Calculated properties

unmodified RuAl (110) surface, ordered monolayer of the thiol C7H8S (R-SH → RS* + ½ H2, R = benzyl), surface density 3.99 molecules per nm², 2 in each cell by BEEF-vdW on rev-vdW-DF2 geometries (remark: this kind of calculation missed its lab check; r2SCAN+rVV10's magnetism here may be an artefact; such changes were mostly too negative) → work function shift relative to the uncoated surface -0.99 eV
unmodified AlN (10-10) surface, ordered monolayer of the thiol C11H24S (R-SH → RS* + H*, R = undecyl, H* on a surface anion), surface density 2.59 molecules per nm², 2 in each cell by BEEF-vdW on rev-vdW-DF2 geometries (remark: this kind of calculation missed its lab check; such changes were mostly too negative) → ΔΦ (vacuum level shift, no band bending) -0.76 eV
clean gold (111) surface, ordered monolayer of the alcohol C4H10O (R-OH → RO* + ½ H2, R = butyl), surface density 5.49 molecules per nm², 2 in each cell by optB88-vdW on rev-vdW-DF2 geometries (remark: this kind of calculation missed its lab check; such changes were mostly too negative; noisy by about 0.05 eV; without the herringbone reconstruction) → work function shift relative to the uncoated surface -0.67 eV
rutile SnO2, clean (110) surface, ordered monolayer of the thiol C12H10S (R-SH → RS* + H*, R = biphenyl-4-yl, H* on a surface anion), surface density 2.33 molecules per nm², 1 in each cell by BEEF-vdW on rev-vdW-DF2 geometries (remark: this kind of calculation missed its lab check; sensitive to the slab's thickness; such changes were mostly too negative) → ΔΦ (vacuum level shift, no band bending) -1.46 eV
rutile TiO2, clean (110) surface, ordered monolayer of the carboxylic acid C7H6O2 (R-COOH → RCOO* + H*, R = phenyl, H* on a surface anion), surface density 5.23 molecules per nm², 2 in each cell by BEEF-vdW on rev-vdW-DF2 geometries (remark: this kind of calculation missed its lab check; sensitive to the slab's thickness; such changes were mostly too negative; not every molecule is bonded to the surface; protons moved, so the layer isn't quite the equation's product) → ΔΦ (vacuum level shift, no band bending) -2.39 eV
unmodified ZrN (100) surface, ordered monolayer of the thiol C10H5F17S (R-SH → RS* + ½ H2, R = 1H,1H,2H,2H-perfluorodecyl), surface density 3.18 molecules per nm², 2 in each cell by r2SCAN+rVV10 on rev-vdW-DF2 geometries (remark: this kind of calculation missed its lab check; such changes were mostly too negative) → work function shift relative to the uncoated surface 2.21 eV
4H-SiC(0001), with one OH on each top Si atom, ordered monolayer of the silanetriol C12H25F3O3Si (O-H* + R-Si(OH)3 → O-Si(OH)2R* + H2O, R = 12,12,12-trifluorododecyl), surface density 3.49 molecules per nm², 2 in each cell by r2SCAN+rVV10 on rev-vdW-DF2 geometries (remark: this kind of calculation missed its lab check; on the hexagonally stacked one of this polytype's two terraces; such changes were mostly too negative; the silanes aren't cross-linked; the uncoated slab has two close forms, which differ in work function) → ΔΦ (vacuum level shift, no band bending) 2.16 eV
hydroxylated α-Al2O3(0001), with 15.3 bridging OH per nm², ordered monolayer of the aminosilane C16H34F3NSi (O-H* + R-SiMe2(NMe2) → O-SiMe2R* + HNMe2, R = 12,12,12-trifluorododecyl), 3.41 molecules per nm², 2 per cell by BEEF-vdW on rev-vdW-DF2 geometries (remark: this kind of calculation missed its lab check; such changes were mostly too negative) → ΔΦ (vacuum level shift, no band bending) 2.18 eV
clean platinum (111) surface, ordered monolayer of the phosphonic acid C4H11O3P (R-PO(OH)2 → RPO3H* + ½ H2, R = butyl), surface density 4.28 molecules per nm², 2 in each cell by optB88-vdW on rev-vdW-DF2 geometries (remark: this kind of calculation missed its lab check; such changes were mostly too negative; noisy by about 0.05 eV) → work function shift relative to the uncoated surface -2.03 eV
clean silver (111) surface, ordered monolayer of the thiol C12H23F3S (R-SH → RS* + ½ H2, R = 12,12,12-trifluorododecyl), surface density 3.47 molecules per nm², 1 in each cell by r2SCAN+rVV10 on rev-vdW-DF2 geometries (remark: this kind of calculation missed its lab check; without the metal adatoms that real thiolates bind; such changes were mostly too negative) → work function shift relative to the uncoated surface 0.50 eV
bare Co(0001), ordered monolayer of the carboxylic acid C19H38O2 (R-COOH → RCOO* + ½ H2, R = octadecyl), 3.81 molecules per nm², 1 per cell by r2SCAN+rVV10 on rev-vdW-DF2 geometries (remark: this kind of calculation missed its lab check; such changes were mostly too negative) → work function shift relative to the uncoated surface -1.48 eV
bare Pd(111), ordered monolayer of the thiol C4H10S (R-SH → RS* + ½ H2, R = butyl), 5.09 molecules per nm², 1 per cell by optB88-vdW on rev-vdW-DF2 geometries (remark: this kind of calculation missed its lab check; r2SCAN+rVV10's magnetism here may be an artefact; such changes were mostly too negative; noisy by about 0.05 eV) → work function shift relative to the uncoated surface -1.73 eV
bare β-Ga2O3(010), ordered monolayer of the sulfonic acid C8H18O3S (R-SO3H → RSO3* + H*, R = octyl, H* on a surface anion), 4.37 molecules per nm², 3 per cell by rev-vdW-DF2 (remark: this kind of calculation missed its lab check; such changes were mostly too negative) → ΔΦ (vacuum level shift, no band bending) -1.21 eV
bare tetragonal SrTiO3(001), SrO-ended, ordered monolayer of the sulfonic acid C8H18O3S (R-SO3H → RSO3* + H*, R = octyl, H* on a surface anion), surface density 3.3 molecules per nm², 1 in each cell by BEEF-vdW on rev-vdW-DF2 geometries (remark: this kind of calculation missed its lab check; such changes were mostly too negative) → ΔΦ (vacuum level shift, no band bending) 1.49 eV
clean rhodium (111) surface, ordered monolayer of the sulfonic acid C4H10O3S (R-SO3H → RSO3* + ½ H2, R = butyl), surface density 4.6 molecules per nm², 2 in each cell by BEEF-vdW on rev-vdW-DF2 geometries (remark: this kind of calculation missed its lab check; such changes were mostly too negative) → work function shift relative to the uncoated surface -1.15 eV
clean tantalum (110) surface, ordered monolayer of the thiol C11H25NS (R-SH → RS* + ½ H2, R = 11-aminoundecyl), surface density 5.21 molecules per nm², 2 in each cell by BEEF-vdW on rev-vdW-DF2 geometries (remark: this kind of calculation missed its lab check; such changes were mostly too negative) → work function shift relative to the uncoated surface -2.04 eV